Computed values

Formula	Space group	Case	Method	Remark	Result	expt.
MgZrCo	Cmcm, no. 63	at 9 GPa	DFT (PBEsol)	-	electronic DOS in a window of about ±0.2 eV centered on the Fermi energy 0.691 states/eV per atom	-
B-Ta2O5	C2/c, no. 15	at 9 GPa	HISS	-	computed bandgap 5.71 eV	Ta2O5 (phase not stated) at ambient pressure: band gap 4.0 eV (approximate)
BaAu2SiSe4	I222, no. 23	-	MS-PBEl	doubtful: it includes the strain energy of another functional's geometry	formation enthalpy -0.75 eV per atom	-
IrNiSb	P4/nmm, no. 129	-	AM05	-	electronic DOS in a window of about ±0.2 eV centered on the Fermi energy 0.162 states/eV per atom	-
Sr2Ca2As2S	I4/mmm	-	LDA (VWN)	-	computed bandgap 0.65 eV	-
ZrV4W	F-43m, no. 216	-	hybrid DFT (HSE06)	-	volume per atom 15.0 A^3/atom	-
TaPd	P4/nmm, no. 129	+0.8% uniaxial strain along [100]	SCAN	-	volume per atom 16.1 A^3/atom	-
MgScPtAu	F-43m	-	DFT (r2SCAN)	-	volume per atom 17.5 A^3/atom	-
Pb3SnSe2Te2	R3m, no. 160	-	PET-MAD-S 1.6 (machine-learned potential)	-	formation enthalpy -0.53 eV per atom	-
BaPdBiO6	P312, no. 149	-	rMS-RPBEl	-	electronic DOS in a window of about ±0.2 eV centered on the Fermi energy 1.019 states/eV per atom	-
Fe2AlGe	Fm-3m, no. 225	-	PBEsol+SOC	-	net spin moment 0.06 μB/atom	-
MgAl2Se4	I-42m, no. 121	-	DFT (PBEsol)	-	second-order elastic constant C33 47.93 GPa; second-order elastic constant C44 20.04 GPa; Poisson's ratio from the Hill-averaged bulk and shear moduli 0.299	-
SrCo2As2	I4/mmm, no. 139	-	DFT (r2SCAN)	-	electronic DOS in a window of about ±0.2 eV centered on the Fermi energy 0.516 states/eV per atom; spin polarisation of the electronic states near the Fermi level 21.30 %; largest on-site spin moment 0.749 μ_B	-
K2V2Br5Cl	Amm2, no. 38	-	r²SCAN+rVV10	not the ground state	largest on-site spin moment 2.602 μ_B	-
In5P2As2Sb	Imm2, no. 44	-	DFT (PBEsol)	-	minimum optical phonon frequency ω_min at the Γ point (imaginary modes negative) 36.44 cm⁻¹; mean κ_lat (T = 300 K) 11.15 W/mK; κ_l,avg (300 K, no isotope scattering) 11.18 W/mK	-
LaYIr4	F-43m, no. 216	-	DFT (r2SCAN)	-	computed bandgap 0.00 eV	-
Ga2B3As3Sb2	Imm2, no. 44	-	PET-MAD-S 1.6 (machine-learned potential)	-	elastic-constant Debye temperature T_D 419.8 K	-
Mn2Co3Tl	Cmmm, no. 65	-	DFT (PBEsol)	-	net spin moment 1.42 μB/atom	-
CaGeAs2O8	C2/m, no. 12	-	DFT (PBEsol)	-	formation enthalpy -1.75 eV per atom	-
RbNa2H3	Immm, no. 71	-0.75% uniaxial strain along [001]	hybrid DFT (HSE06)	-	lattice parameter along the a axis 3.890 Å; unit cell dimension b 4.769 Å; c 11.90 Å; ρ_calc 2.022 g cm⁻³; mean nearest-neighbour (NN) spacing 2.411 Å; minimum first-shell coordination distance d_min of Na 2.251 Å	-
BaScGeF	P4/nmm, no. 129	-	DFT (r2SCAN)	without LO-TO splitting	maximum zone-center phonon frequency (no LO-TO splitting) 253 cm⁻¹	-
K2Cd2SSe2	C2/m	-	RS-DDH	-	computed bandgap 2.84 eV	-
TaIrCo4	F-43m, no. 216	-	DFT (LDA)	-	electronic DOS in a window of about ±0.2 eV centered on the Fermi energy 1.766 states/eV per atom; spin polarisation of the electronic states near the Fermi level -54.14 %; largest on-site spin moment 1.189 μ_B	-
PdAuAgIn2	P3m1, no. 156	on the lattice of NiAuAgIn2	MACE-MPA-0 (machine-learned potential)	-	minimum optical phonon frequency ω_min at the Γ point (imaginary modes negative) 57.41 cm⁻¹	-
MgHgZn2S4	P3m1, no. 156	-	DFT (r2SCAN)	-	lattice parameter along the a axis 3.932 Å; c 13.05 Å; ρ_calc 4.598 g cm⁻³; mean nearest-neighbour (NN) spacing 2.387 Å	-
Ag2InBO4	I-4	-	SevenNet-0 (machine-learned potential)	doubtful: the cell is unstable against strain in DFT	arithmetic mean of the Voigt and Reuss shear moduli 9.89 GPa; VRH Young's modulus 28.87 GPa; second-order elastic constant C11 146.6 GPa; second-order elastic constant C12 109.2 GPa; second-order elastic constant C13 107.3 GPa; second-order elastic constant C33 130.5 GPa	-
Nb2Ta	C2/m, no. 12	+1% uniaxial strain along [100]	DFT (PBEsol)	doubtful: it relaxed to a cell whose proportions differ from the given one's by over 8%; without LO-TO splitting	maximum zone-center phonon frequency (no LO-TO splitting) 196 cm⁻¹	-
Cu2CdI4	P-42m, no. 111	-	DFT (PBEsol)	-	second-order elastic constant C13 19.03 GPa; second-order elastic constant C33 30.24 GPa; second-order elastic constant C44 13.62 GPa; Poisson's ratio from the Hill-averaged bulk and shear moduli 0.309; polycrystalline longitudinal sound velocity 2.613 km s⁻¹; polycrystalline transverse sound velocity 1.373 km s⁻¹	-
InGeGaTe3	I4mm	+1% biaxial strain in the (100) plane	DFT (r2SCAN)	-	c 19.31 Å; ρ_calc 6.205 g cm⁻³; mean nearest-neighbour (NN) spacing 2.877 Å; minimum first-shell coordination distance d_min of Ge 2.756 Å; maximum first-shell bond length around germanium 2.987 Å; ε_zz (z normal to the (100) plane) -0.702 %	-
SrPb2SnTe4	P4/mmm, no. 123	-	mBEEF	-	volume per atom 35.0 A^3/atom	-
CuHg2ScSe4	I-4, no. 82	-	SevenNet-l3i5 (machine-learned potential)	-	formation enthalpy -0.58 eV per atom	-
Sr2ScSbO6	R-3	-	r²SCAN+D3(BJ)-ATM	-	formation enthalpy -3.02 eV per atom	-